Calculated properties

Within rev-vdW-DF2, SiCl3CH3(ads) on NbSi2(10-12) with Si termination (remark: this method missed its lab check) is found to have an energy of adsorption (negative = exothermic) of -0.43 eV and a formation energy relative to CH4(g), SiH4(g), HCl(g) and H2(g) of -2.81 eV.

the step NH3* + Cl* → NH2* + HCl* on the Ni-terminated δ-Ni2Si(100) surface (axis setting b < a < c) was studied in harmonic transition-state theory on optB88-vdW//rev-vdW-DF2 (remark: the same calculation in rev-vdW-DF2 missed its lab check on barriers), where its log10 of the forward rate constant in site⁻¹ s⁻¹ at 200 °C and unit coverages equals -1.3, its log10 of the forward rate constant in site⁻¹ s⁻¹ at 300 °C and unit coverages equals 1.0, its log10 of the forward rate constant in site⁻¹ s⁻¹ at 400 °C and unit coverages equals 2.7 and its log10(k_rev/s⁻¹) at 300 °C, per site at unit coverages equals 10.9.

Within r²SCAN + Kubo-Greenwood on PBEsol geometries, site-exchange disorder in hexagonal dipalladium silicide (Pd2Si) in P-62m (degree of long-range order η = 0.50, 1 for perfect order, 0 for a random alloy, no lattice vibrations, isotropic average) (remark: not checked against measurements; part may come from the host's own distortion; the lattice partly rebuilt itself on relaxing; a cell changed shape, which a film might not allow) is found to have a residual (zero-temperature) resistivity of 145 uOhm cm.

Within r2SCAN, an In atom (with a share of the trapped electrons; neighbours O at 2.19, 2.21, 2.35 and 2.39 Å; nearest metal Ga at 2.83 Å; 3.14 Å from the defect) at interstitial H (charge -1; as a hydroxyl; nearest metals Ga at 2.5 Å, Ga at 2.6 Å, Ga at 2.6 Å, In at 2.9 Å and In at 2.9 Å) in amorphous 2:3:1 indium-gallium-zinc oxide (remark: such values missed their lab check, which had only other elements; a learned potential made the glass; it may ionize in a larger cell; metals trap two of the electrons, and in HSE06 such forms are almost never as stable as charge +1; the sign means little, as η is near 1) is found to have a ¹¹⁵In quadrupole coupling C_Q (eQV_zz/h) of 283 MHz and an asymmetry parameter of the nuclear quadrupole interaction of 0.96.

Within BEEF-vdW on rescaled rev-vdW-DF2 geometries, the Co/Si-terminated CoSi(100) slab with As substituted for one of its top-layer Si atoms (remark: the same calculation in rev-vdW-DF2 missed its lab check on pure metals; the clean slab may be magnetic) is found to have a reaction energy of As-for-Si substitution by AsH3 gas, with 3/2 H2(g) and solid Si as by-products of -0.81 eV.

N on Se's site beside N on Se's site in the same plane in free-standing monolayer 2H-WSe2 was studied in HSE06 (remark: not checked against measurements), where its pair binding energy for neutral pair from neutral constituents (> 0 is attractive) equals 0.24 eV.

Within r²SCAN+rVV10, HfBr4/Cu(111), clean surface (molecularly adsorbed at 1.14 per nm²) is found to have an adsorption-induced deformation energy of the surface of 0.26 eV, a ΔE_def of the adsorbate of 2.64 eV, an adsorbate-surface interaction energy E_int at the adsorbed geometry of -4.67 eV, a non-local van der Waals contribution to the adsorption energy of -0.86 eV, a ΔZPE_ads of 0.00 eV and a top harmonic vibrational wavenumber of the adsorbate of 202 1/cm.

Trimethylamine adsorbed on bare Mo(110) (1.12 nm² cell) was studied in r²SCAN+rVV10, where its difference in cell dipole moment, after minus before adsorption (positive if its positive end points outward) equals 0.63 e Å, its Φ(with adsorbate) − Φ(without adsorbate) equals -1.03 eV, its ΔE_ZPE of adsorption equals 0.04 eV and its harmonic adsorption entropy at 250 °C and 1 bar equals -162 J/(mol K).

SiH3(NMe2) adsorbed on fluorinated bixbyite In2O3(111), with 3.4 bridging F per nm² (coverage 0.56 per nm², intact) was studied in r²SCAN+rVV10 (remark: at best metastable, as a reacted form is lower in r2SCAN+rVV10; a bond of the surface opens), where its sum of the net atomic Bader charges over the adsorbate equals 0.17 e and its vacuum-level change caused by the adsorbate equals -0.48 eV.

interstitial H near the interface of Hf0.5Zr0.5O2/SiO2 on Si(001) (1.4 Å into the amorphous Hf0.5Zr0.5O2 from interface 3, the second interface of SiO2 with Hf0.5Zr0.5O2, bonded to 1 O at charge +1, bonded to 1 Hf + 1 Zr at charge -1) was studied in r2SCAN (remark: one site in one model; shallow levels aren't counted), where its energetically favored charge state with EF at the VBM of silicon equals 1 e and its thermodynamically stable charge state for EF at the Si CBM equals -1 e.

The ligand transfer F* + SnCl4 → Cl* + SnFCl3, which hands Cl to a top Al atom (originally bonded to 2 O and 2 F) on amorphous Al2O3 with 7.2 F per nm² (1.11 nm² cell) was studied in ωB97M-V//r²SCAN+rVV10 (remark: not checked against measurements; one patch of a glass that a learned potential made; the surface is metastable, as it has a lower form), where its E_ads before reaction (negative = bound) equals -0.78 eV, its ΔEr from isolated reactants to desorbed products equals 0.56 eV, its energy of the adsorbed products relative to the separated reactants, before desorption equals -0.59 eV and its desorption energy of the volatile product equals 1.16 eV.

the gas-phase dissociative ionization e⁻ + Fe(CO)3(OH2) → Fe(CO)3 + H2O⁺ + 2 e⁻ was studied in r²SCAN-D4//ωB97X-D3(BJ) (remark: not checked against measurements), where its thermodynamic threshold (T = 0 K) equals 13.22 eV.

dangling bond on a silicon atom with two nitrogen and one oxygen nearest neighbors, in the vicinity of the Si4O5N2/Si(001) interface (1.9 Å into the amorphous Si4O5N2 from interface 1, total charge 0, reaction: Si• + H2O → Si-OH + H) was studied in RPBE (remark: one path at one site in one model; an end point may not be fully relaxed; the path dips below its start; not checked against measurements), where its reaction energy equals 0.12 eV.

A gain peak (mostly the Si-H stretch of SiH bonded to three Si) in the infrared difference spectrum (after less before, reacting groups only, field normal to the surface, 20 cm-1 line width) of the step SiH3Cl(g) → SiH3* + Cl* (at two bonded surface atoms (bare Si and bare Si)) on otherwise H-covered Si(110) (1.3 nm² cell) was studied in r²SCAN+rVV10 (remark: not checked against measurements; this method's intensities are noisy on Si and Ge, and weak ones by twofold or more; the product may have lower forms), where its IR intensity gained per cell (single-line equivalent at equal height) equals 10 km/mol.

Within B2GP-PLYP-D3(BJ)//ωB97X-D3(BJ), the gas-phase dissociative electron attachment e⁻ + RhCp(NH3) → Rh(NH3)⁻ + Cp (remark: not checked against measurements; spin-contaminated) is found to have a thermodynamic threshold (T = 0 K) of 3.40 eV.

Within r²SCAN with HSE06 band edges, a silicon-for-oxygen substitution in rhombohedral IGZO (ZnInGaO4) in R3m (Wyckoff site 3a, neighbours Zn: 1, In: 3, mean distance 2.13 Å, each chemical potential equal to the energy per atom of the pure element) (remark: a lower state may be missing; an unsure finite-size correction; not checked against measurements) is found to have a formation energy with the Fermi level at midgap of 0.21 eV and a preferred defect charge q with the electron chemical potential at mid-gap of 4 e.